Calculated properties

Within r2SCAN ΔSCF on r2SCAN+rVV10 geometries, a surface O atom (bonded to Zr, and to Ta of the adsorbate; 0.1 Å below the adsorbate-free surface's top heavy atom) beside intact adsorbed TaCl5 on hydroxylated monoclinic ZrO2(-111), with 4.5 bridging OH per nm² (coverage 0.75 per nm²) (remark: its lab check passed, but had no case like this; a bond of the surface opens) is found to have a BE(O 1s) relative to E<sub>vac</sub> of the surface prior to adsorption (single-line experimental calibration) of 535.01 eV, an O 1s relative binding energy (substrate line set to zero) of 0.35 eV, an initial-state O 1s chemical shift referenced to the substrate signal of 0.46 eV and a final-state component of the O 1s CLS (referenced to the substrate line) of -0.11 eV.

a near-interface O vacancy at SiO<sub>2</sub> on fully relaxed Si<sub>0.5</sub>Ge<sub>0.5</sub>(001) (0.0 Å deep in the a-SiO<sub>2</sub> layer measured from interface 1, bonded to 2 Si) was studied in HSE06 (remark: one site in one model), where its net spin magnetic moment in charge state -2 equals 0.00 Bohr magnetons and its shortest distance between Si atoms on opposite sides of the vacancy, charge state -2 equals 3.76 Å.

The removal of one surface atom as Ir(g) on O-covered Ir(100) at a coverage of 3.4 O atoms/nm², starting from the clean surface (1.18 nm² surface cell) was studied in RPBE//r2SCAN+rVV10 (remark: not checked against measurements; an upper bound), where its minimum removal energy over the sites sampled, any ligands coming from the surface equals 7.25 eV.

Within optB88-vdW//rev-vdW-DF2, Co(PF<sub>3</sub>) on Co/Si-terminated CoSi<sub>2</sub>(110) (remark: the same calculation in rev-vdW-DF2 missed its lab check) is found to have a reaction energy to form it from solid cobalt and gaseous HF, PH<sub>3</sub> and H<sub>2</sub> of -3.84 eV.

the gas-phase oxygen transfer Rh(C2H4)2(acac) + N2O → RhO(C2H4)2(acac) + N2 (acac: acetylacetonate) was studied in PW6B95-D3(BJ)//ωB97X-D3(BJ) (remark: the same calculation in ωB97M-V missed its lab check on transition metals' reaction enthalpies), where its ΔH<sub>rxn</sub> at 298 K equals -11.2 kJ/mol.

Ti at the Al position neighboring Y at the Al position in wurtzite aluminum nitride (lowest-energy configuration for each charge state) was studied in HSE06 (remark: not checked against measurements), where its formation energy relative to the unstrained crystal at -1.5% hydrostatic volume strain, defect charge 0 equals 334 meV, its formation energy relative to the unstrained crystal at +1.5% hydrostatic volume strain, defect charge 0 equals -326 meV, its change in defect formation energy at -2% biaxial strain in the (001) plane for charge state 0 equals 908 meV, its change in defect formation energy at +2% biaxial strain in the (001) plane for charge state 0 equals -928 meV, its strain-induced shift in formation energy for the lowest-energy defect orientation, uniaxial stress along [100], -1% strain, q = 0 equals 154 meV and its strain-induced shift in formation energy for the lowest-energy defect orientation, uniaxial stress along [100], +1% strain, q = 0 equals -180 meV.

Within LAK on r2SCAN geometries, an O atom (bonded to 4 In; 3.52 Å from the defect) at interstitial H (charge -1; as H on metal; nearest metals Zn at 1.8 Å, In at 1.9 Å, In at 2.9 Å, In at 3.3 Å and In at 3.4 Å) in amorphous phase of In-Ga-Zn-O with 10:1:1 cation stoichiometry (remark: such values missed their lab check; a learned potential made the glass; the structure isn't a minimum in HSE06; usually not the lowest form at this charge) is found to have a C_Q(¹⁷O) of -2.65 MHz.

Within HSE06 ΔSCF on r2SCAN+rVV10 geometries, a Zn atom (bonded to 2 C, and to O and 2 Zn of the surface) of intact adsorbed ZnEt2 on hydroxyl-terminated wurtzite ZnO(0001) with bridging OH at a surface density of 5.6 nm⁻² (adsorbate coverage of 0.92 per nm²) (remark: its lab check passed, but had no case like this; the slab has an unscreened polarization field; the slab's own field lowers the top's lines by roughly 0.2 eV against the substrate's; at best metastable, as a reacted form is lower; a bond of the surface opens) is found to have a Zn 2p3/2 relative binding energy (substrate line set to zero) of 1.17 eV.

W at the La position in C-type lanthana (substitutional on Wyckoff letter d (multiplicity 24), surrounded by 6 oxygen atoms averaging 2.45 Å away) was studied in r2SCAN, where its W–O nearest-neighbour bond length for charge 0 equals 1.90 Å, its off-centre displacement of the W atom at charge 0 equals 0.81 Å, its W–O nearest-neighbour bond length for charge -1 equals 1.95 Å and its off-centre displacement of the W atom at charge -1 equals 0.91 Å.

H trapped at a vacancy of Ti in Ti3SiC2 (P63/mmc) (the lowest of the inequivalent Ti sites, H next to 3 Ti, one Si atom moved from its own site to a site of Ti) was studied in RPBE on rescaled r2SCAN geometries (remark: not checked against measurements; the lone vacancy reconstructs, with one Si atom moved from its own site to a site of Ti), where its E<sub>b</sub> of interstitial H to the vacancy (no ZPE, E<sub>b</sub> > 0 for attraction) equals 1.19 eV and its trapping energy of interstitial hydrogen at the vacancy (positive if trapping is favourable, including r2SCAN zero-point energy) equals 1.11 eV.

H at an interstitial site neighboring H at an interstitial site in β-silicon nitride (net spin moment: 1 μB for charge -1, 0 μB for charge -2, metastable defect configuration for charge -1) was studied in DD-r2SCAN (remark: one charge is never the lowest (negative U); the pair isn't bound at some charges; such values missed their lab check), where its emission linewidth at 0 K for electron capture by the -1 charge state equals 0.97 eV and its emission FWHM at 0 K for hole capture in charge state -2 equals 0.56 eV.

Within RPBE, Si diffusion along the Σ9 (114)[1-10] symmetric tilt grain boundary in fcc Rh (remark: the same calculation in r2SCAN missed its lab check) is found to have an activation energy Q for diffusion parallel to [1-10], incl. any defect formation of 1.82 eV, an activation energy Q for diffusion parallel to [22-1], incl. any defect formation of 2.01 eV, an activation energy difference relative to bulk diffusion, along the easiest direction of -0.79 eV and an effective boundary activation energy with segregation, Q<sub>gb</sub> + E<sub>seg</sub>, minus the bulk activation energy (lowest-Q direction) of -1.19 eV.

Within r2SCAN, GaSb (F-43m) with Si replacing 3.12% of the Sb atoms (5.5×10²⁰ cm⁻³) (periodically arranged neutral impurities, cell dimensions from r2SCAN+rVV10 for the undoped crystal, no spin-orbit interaction) (remark: the same calculation in HSE06 missed its lab check) is found to have a BM shift (undoped host, RBA, same hole density p) of 0.487 eV, a Drude effective mass for an equal density of holes in the rigid bands of the undoped host of 0.320 m0 and an unscreened ħω_p (undoped host, rigid bands, same hole concentration) of 1.54 eV.

Within HSE06 on r2SCAN+rVV10 geometries, polar orthorhombic (Pca21) ZrO<sub>2</sub> with Al on 6.25% of the cation sites and Ta on 6.25% of the cation sites ((001) film, 0% biaxial strain, Zr<sub>28</sub>Al<sub>2</sub>Ta<sub>2</sub>O<sub>64</sub> SQS cell, homogeneous polarization switching with polar and spacer layers interchanged) is found to have a computed electronic band gap (at the transition state) of 5.3 eV.

an O vacancy with added 2 F near the interface of amorphous SiO2 on amorphous InGaZnO4 (5.6 Å into the amorphous SiO2 from interface 1) was studied in r2SCAN (remark: one site in one model; a lower state of another sort isn't counted; not checked against measurements), where its total binding energy with respect to 2 isolated F atoms (positive = stable), Fermi level at the a-InGaZnO<sub>4</sub> valence band edge equals 5.81 eV, its E<sub>b</sub> relative to 2 free F atoms (positive if bound), E<sub>F</sub> at midgap of a-InGaZnO<sub>4</sub> equals 6.89 eV and its binding energy of 2 F relative to free atoms (positive = bound), with the Fermi level at the conduction band minimum of amorphous InGaZnO<sub>4</sub> equals 8.40 eV.

an additional O atom in a-Ti<sub>42</sub>Si<sub>8</sub>N<sub>50</sub> (ensemble average over cells, no zero-point contribution) was studied in r2SCAN (remark: not checked against measurements; the glass itself settled at a site, which makes this unsure; a saddle's energy may be too low, if the glass itself settled; a most stable site has a host atom moved to another place, and a lower one may have been missed; for H in metallic glasses such barriers are mostly above the measured ones; a learned potential made the glass), where its activation energy for diffusion equals 3.18 eV.

The reaction O-GaEt2* + O3 → O-GaEt(CH2CH2-OOOH)* (oxidant's insertion; following O-H* + GaEt3 → O-GaEt2* + C2H6; the grafted Ga is bonded to one O and one OH of the surface) on hydroxylated (101) surface of α-cristobalite SiO<sub>2</sub>, 4.9 OH nm⁻², all single silanols (1.63 nm² surface cell) was studied in r2SCAN+rVV10, where its formed C-O bond length in the final state (FS) equals 1.45 Å and its formed H-O bond length in the final state (FS) equals 0.98 Å.

Within r2SCAN, an H atom (neighbours Zn at 1.76 Å (which has 4 O), In at 1.91 Å (4 O); nearest O at 2.54 and 2.68 Å) at an O vacancy holding one H (charge -1; as H on metal; the missing O was bonded to 2 In and 2 Zn; nearest metals Zn at 1.9 Å, In at 1.9 Å, Zn at 2.4 Å, In at 2.6 Å and Zn at 3.0 Å) in amorphous In-Zn mixed oxide with a molar In-to-Zn ratio of 1:2 (remark: such values missed their lab check, which had only other elements; a learned potential made the glass; it may ionize in a larger cell; metals trap two of the electrons, and in HSE06 such forms are almost never as stable as charge +1) is found to have a ²H quadrupole coupling constant C_Q of 0.034 MHz and an electric-field-gradient (EFG) asymmetry η of 0.86.

Within PBEsol ΔSCF on r2SCAN geometries, Ga at the Al position neighboring Si at the Al position in sapphire (aluminum oxide) (charge +1, atom: Ga with 6 O at 1.88 to 2.18 Å, part of the defect) (remark: such values missed their lab check, which had only other elements) is found to have a Ga 2p binding energy minus that of gallium substituting for aluminum in charge state 0 of 0.44 eV.

Within HSE06 (partly with r2SCAN force constants) + T-matrix and Boltzmann transport, C at the Te position in zinc telluride (F-43m) (defects of charge -2 at 1×10²⁰ cm⁻³, 300 K, single-mode relaxation time approximation, no scattering by free electrons or holes) (remark: the same calculation in r2SCAN missed its lab check on dopants that give free carriers; the defect's scattering is probably a little low) is found to have a frequency up to which the spectral thermal conductivity integrates to 50% of κ<sub>lat</sub> of 0.89 THz and a MFP below which phonons contribute 50% of the lattice thermal conductivity of 380 nm.

Within rev-vdW-DF2, a supported 6-atom Rh cluster on hydroxylated m-HfO<sub>2</sub>(-111) bearing 2.3 terminal and 2.3 bridging OH groups per square nanometre (before reaction with the surface) (remark: the same calculation in r2SCAN+rVV10 missed its lab check) is found to have an energy of the heaped or upright form relative to the flat-lying form of -2.06 eV.

Within PBEsol, rocksalt CaO with 4 Ca replaced by Be in a supercell of 16 formula units (one SQS supercell, lattice and ions fully relaxed) (remark: not checked against measurements) is found to have a ΔE vs. 0.75 rocksalt CaO + 0.25 wurtzite BeO of 286.3 meV per formula unit.

Within LAK on r2SCAN geometries, an O atom (bonded to 3 Ga at 1.85 to 2.06 Å) (the lower in coupling of 2 such) in amorphous Ga-Zn mixed oxide with a molar Ga-to-Zn ratio of 5:1 (melt-quench model no. 6, without defects) (remark: such values missed their lab check; a learned potential made the glass) is found to have a C_Q(¹⁷O) of 4.28 MHz.

Within RPBE//r2SCAN+rVV10, the reaction HBr(g) → HBr(surface, split or whole) on HBr-covered Si(111)-(2×2) adatom–rest-atom reconstruction (7.8 HBr per nm², starting from the bare surface) (1.53 nm² surface cell) (remark: r2SCAN+rVV10 missed its lab check on metals; a rebuilt layer, which a real surface needn't reach) is found to have an avg. reaction energy, zero to current coverage of -1.23 eV and a mean energy change of the reaction on going from 5.9 nm⁻² to this coverage of 0.12 eV.

Within r2SCAN with a full core hole, an O atom (neighbours Ga at 1.86 Å (which has 4 O), Ga at 1.88 Å (4 O), Zn at 2.08 Å (4 O)) in amorphous phase of In-Ga-Zn-O with 1:2:1 cation stoichiometry (lower-energy rearrangement of defect-free quenched sample 5, with a broadening of 1 eV, photon energies calibrated to the peak measured for ZnO) (remark: such values missed their lab check; a learned potential made the glass) is found to have an oxygen K-edge XAS onset (0.25 Mb cross-section threshold) of 532.27 eV, an O K-edge XAS centroid (528–548 eV) of 538.48 eV, a photon energy of the 1st of 3 absorption maxima at the oxygen K edge of 534.7 eV, an O K-edge absorption peak energy (2nd of 3 peaks) of 538.4 eV and an O K-edge absorption peak energy (3rd of 3 peaks) of 545.5 eV.

A Cu substitutional in diamond-cubic germanium (at the measured lattice, charge 0, spin 1/2, about Cs symmetry, nucleus: Ge with 4 Ge at 2.45 to 2.48 Å, 3.95 Å from the atom with the most spin, mean of 2 alike) was studied in r2SCAN on HSE06 geometries (remark: probably depends on the cell's size; sensitive to the k-mesh), where its net spin within the atom's Voronoi cell equals 0.015 electrons.

single Nb atom on freestanding GaSe monolayer with one Se vacancy in the top Se layer was studied in r2SCAN+rVV10 (remark: this method missed its lab check), where its −ΔE<sub>ads</sub> at the most stable site, relative to the free atom equals 5.77 eV, its E<sub>TS</sub> (through-sheet penetration, free atom = 0) equals -2.10 eV, its energy at the most stable site relative to bulk Nb equals 1.00 eV, its energy relative to bulk Nb at the transition state for passing through equals 4.66 eV, its relative energy of the deepest site (zero: adatom on pristine sheet) equals -4.46 eV and its transition-state energy for passing through the sheet, relative to an adatom on the pristine sheet equals -0.79 eV.

Within optB88-vdW//rev-vdW-DF2, Al(C2H5)3 adsorbed on Al-terminated θ-CuAl2(001) precovered with 3.3 (Cp) per nm² (surface cell area 1.83 nm²) (remark: the same calculation in rev-vdW-DF2 missed its lab check on clean surfaces) is found to have a ΔE<sub>ads</sub> (negative for stable adsorption) of -1.25 eV.

interstitial H in the HfO<sub>2</sub>/Ge(001) interface region (0.5 Å into the Ge from interface 2, the lower (001) face of Ge against HfO2, bonded to 1 O at charge +1, bonded to 1 O at charge -1) was studied in TASK (remark: one site in one model; the H stays a proton, with its electrons on the stack's own atoms; its depth differs with its charge; the same calculation in HSE06 missed its lab check), where its +1/-1 CTL with respect to the VBM of Ge equals 0.66 eV.

Within r2SCAN, a Ga atom (bonded to 4 O; 3.71 Å from the defect) (the lower in shift of 2 such) at interstitial H (charge +1; as a hydroxyl; nearest metals Ga at 2.5 Å, Ga at 2.6 Å, In at 2.8 Å, Ga at 2.8 Å and In at 2.9 Å) in amorphous In-Ga mixed oxide with a molar In-to-Ga ratio of 1:5 (remark: not checked against measurements; a learned potential made the glass; without the cell's charged background, about 0.2 eV higher per unit of positive charge; with the core hole its sign may differ) is found to have a Ga 1s XPS binding energy shift (initial-state approximation) referenced to the mean of all Ga sites in the defect-free film of 0.07 eV and a defect-induced initial-state shift in the Ga 1s binding energy of the same atom of -0.07 eV.

Within PBEsol, a single W adatom on the Mo(110) surface whose outermost layer is one-quarter Mn (remark: the added element's arrangement is assumed) is found to have a nearest-neighbor Mo distance at the saddle point of the minimum-barrier hop of 2.32 Å, a saddle-point height over the outermost atom of the clean surface, lowest-energy hopping path of 1.80 Å, a q<sub>Bader</sub> at the saddle point of the easiest hop of -0.15 e and an absolute Hirshfeld spin moment of the adatom at the saddle point of the easiest hop of 0.07 Bohr magnetons.

Pd at an interstitial site in zinc-blende aluminum phosphide (F-43m) was studied in DD-RSH-CAM (remark: a lower state may be missing; a further charge may be stable; this method missed its lab check), where its lowest stable charge state equals 0.00 e.